| compound | space group | system | lab value | method | remark | result |
|---|---|---|---|---|---|---|
| TaW3N4 | No. 25 | point defect Mo_{W} (site 2 of 3), 1 out of 12 | - | HSEsol | doubtful: the cell isn't fully relaxed | density of states within about 0.4 eV of the Fermi level 0.350 states/eV per atom |
| CsRbCdHgSb2 | No. 156 | point defect Ga_{Hg}, 1 out of 4 | - | DFT-HSE06 | doubtful: it includes the strain energy of another functional's geometry | substitution energy 0.64 eV |
| TaFePt2 | No. 139 | neutral point defect V_{Fe}, supercell size: 36 atoms | - | DFT-r2SCAN | - | density of states within about 0.4 eV of the Fermi level 0.476 states/eV per atom; spin polarisation near the Fermi level -42.37 %; net spin moment of the cell 20.95 μB; largest spin moment on one atom 2.899 μB |
| Ru3Pt5Al8 | Pm-3m | - | - | DFT-PBEsol | - | Poisson's ratio (Hill average) 0.395 |
| ZrGe2Si3N8 | No. 9 | neutral point defect Si_{Ge} (site 2 of 2), 28-atom simulation cell, with respect to the elemental phases | - | DFT (LDA) | doubtful: it includes the strain energy of another functional's geometry | defect formation energy -2.73 eV |
| K2NaZnF6 | No. 225 | - | - | DFT-r2SCAN | - | volume 14.1 Å³/atom |
| Mn2RuSn | No. 216 | - | - | DFT-PBEsol | doubtful | density of states within about 0.2 eV of the Fermi level 0.558 states/eV per atom; mean Fermi velocity 1.883 10⁵ m/s; spin polarisation near the Fermi level 84.19 %; largest spin moment on one atom 3.177 μB |
| PtCu6Zn | P4/mmm | neutral Pt vacancy, 32-atom cell | - | HISS | - | density of states within about 0.4 eV of the Fermi level 0.227 states/eV per atom |
| TiPtCoCu | No. 11 | - | - | EAM (force field) | doubtful: the cell and its end members may not have kept one structure | energy of mixing from TiPtCu2 and TiPtCo2 in the P21/m structure -5.083 meV/atom |
| WMo3Se4Te4 | No. 8 | isolated sheet, 3 ML | - | HSE06+D3 | doubtful | ionization energy 5.85 eV |
| wolframite InTaO4 | P2/c | Y substituting for In, 1 in 4 | - | DFT-HSE06 | - | calculated widest gap near the Fermi level 5.376 eV; calculated gap between filled and empty levels 5.376 eV |
| Ca2Ta2O7 | Fd-3m | As substituting for O (next to 4 Ca), 1 in 28 | - | DFT-HSE06 | - | calculated widest gap near the Fermi level 1.719 eV; calculated gap between filled and empty levels 0.000 eV; net spin moment of the cell 1 μB; largest spin moment on one atom 0.397 μB |
| hcp elemental iron | - | point defect Pt_{Fe}, 1 out of 36 | - | DFT-r2SCAN | - | substitution energy -18.12 eV |
| FeIr7 | No. 139 | point defect Pt_{Fe}, 1 out of 4 | - | DFT-HSE06 | - | density of states within about 0.4 eV of the Fermi level 0.591 states/eV per atom; spin polarisation near the Fermi level -1.26 %; largest spin moment on one atom 3.717 μB |
| CsNa2F3 | Immm | Br substituting for F (6-fold site), 1 in 15 | - | DFT (LDA) | doubtful: it includes the strain energy of another functional's geometry | substitution energy 2.63 eV |
| CsRbOsO4 | No. 82 | - | - | PBEsol0 | - | energy of mixing from Rb2OsO4 and Cs2OsO4 in the I-42m structure -0.335 meV/atom |
| Hf2ZrNbN4 | No. 25 | - | - | DFT-r2SCAN | - | density of states within about 0.4 eV of the Fermi level 0.318 states/eV per atom |
| NbWB | Cmcm | (001) surface, 7.9 Å film | - | DFT-HSE06 | doubtful: it includes the strain energy of another functional's geometry | surface energy 4.06 J/m2 |
| GaAlNAs | No. 17 | neutral point defect V_{Al}, supercell size: 32 atoms | - | DFT-r2SCAN | - | largest shift of a host atom 0.491 Å |
| MnFe4 | Fmmm | (001) surface, 9.9 Å film | - | MEAM (force field) | - | surface energy 2.34 J/m2 |
| KSb2Se4 | No. 2 | neutral point defect Se_{Sb} (5-fold site), supercell size: 28 atoms | - | DFT-PBEsol | - | mean outward shift of the defect site's first shell of neighbours 0.024 Å; largest shift of a host atom 0.339 Å |
| Y6In2N | No. 225 | (111) facet, 5.5 Å thin film | - | PET-OMat-S (machine-learned potential) | - | surface energy 0.86 J/m2 |
| monoclinic ZrO2 | P21/c | Mo substituting for Zr, 1 in 8 | undoped ZrO2 (monoclinic, P21/c): band gap = 5.83 eV (direct) | mBEEF | doubtful | calculated widest gap near the Fermi level 1.784 eV |
| RbAuCdS2 | No. 54 | (001) facet, 10.4 Å thin film | bulk RbAuCdS2 (orthorhombic): band gap = 2.81 eV | vdW-DF3-opt1 | - | calculated band gap 0.64 eV |